Simulation summary

With DFT-PBEsol, we obtain for a Ni_Ir center (next to 6 Ir, 4 Mg and 4 Zr) in MgZr₂Ir₃ (P4/mmm) (1 in every 12 substituted) a substitution energy of 0.8 eV. With DFT-HSE06, we obtain for a Hᵢ× center in YIr₃ (C2/m) (36-atom supercell, Y-rich conditions) (remark: doubtful: it includes the strain energy of another functional's geometry) an E_form of 0.3 eV. Calculations on a Cᵢ× center in YAuGa₆ (P4/mmm) (32 atoms per supercell) with DFT-r2SCAN yield a DOS within ~0.4 eV of E_F of 0.310 states/eV per atom. With r2SCAN+SOC, we obtain for a Va_Rh× center in Ir₂RhAl₃ (P4/mmm) (24 atoms per supercell) a DOS within ~0.4 eV of E_F of 0.227 states/eV per atom. Calculations on an Au_Zn center in ordered Cd₀.₂₅Hg₀.₂₅Zn₀.₅S (P4̄2m) (1 in every 8 substituted) with DFT (LDA) yield a computed largest energy gap near the Fermi level of 0.351 eV and a computed energy gap between occupied and unoccupied states of 0.000 eV. Calculations on a Mn_Ag× center in AgMnBr₃ (C2/m) (30 atoms per supercell) with DFT-PBEsol yield a total magnetization of the cell of 34 Bohr magnetons and a maximum atom-resolved spin moment of 4.444 Bohr magnetons. Calculations on LiAgSb₂O₄ (Pm) with SevenNet-l3i5 (machine-learned potential) (remark: doubtful: it relaxed to a cell whose proportions differ from the given one's by over 8%) yield an E_f of -1.2 eV/atom. Calculations on the (111) facet of Ba₂Sr₆Au (Fm3̄m) (t_film = 14.1 Å) with DFT-PBEsol yield a specific surface energy of 0.3 J/m². With DFT-PBEsol, we obtain for B2 PdAl (Pm-3m) a DOS within ~0.4 eV of E_F of 0.321 states/eV per atom. Calculations on NbAu4 (I4/mmm) with r2SCAN+SOC (remark: doubtful: it includes the strain energy of another functional's geometry) yield an E_f of -0.1 eV/atom. Calculations on a Ga_Si center in V₄SiSb₂ (C2/c) (1 in every 4 substituted) with DFT-r2SCAN yield a DOS within ~0.4 eV of E_F of 0.757 states/eV per atom. Calculations on an Ag_Au× center in AuAg₂Sn (P4/mmm) (32-site supercell, all Δμ = 0 relative to the elemental phases) with DFT-HSE06 (remark: doubtful: it includes the strain energy of another functional's geometry) yield an E_form of 0.2 eV. With DFT-r2SCAN, we obtain for a Va_Zr× center in ZrPt₅As (P4/mmm) (28 atoms per supercell) a DOS within ~0.4 eV of E_F of 0.269 states/eV per atom. In experiments on WSe2 (P63/mmc), the band gap is 1.2 eV (n-type). With DFT-HSE06, we obtain for a Pt_W center in 2H-WSe₂ (1 in every 8 substituted) a computed largest energy gap near the Fermi level of 0.703 eV and a computed energy gap between occupied and unoccupied states of 0.703 eV. With DFT-r2SCAN, we obtain for the (110) facet of Ag₉Cu (Pmmm) (t_film = 9.3 Å) a specific surface energy of 1.0 J/m². Calculations on the (101̄0) facet of Mg₄Rh₂Ag₃ (P3̄m1) (t_film = 11.5 Å) with DFT-r2SCAN yield an average nearest-neighbour interatomic distance of 2.662 Å, a vertical distance between the film's topmost and bottommost nuclei of 10.48 Å and a shortest interatomic distance of 2.512 Å.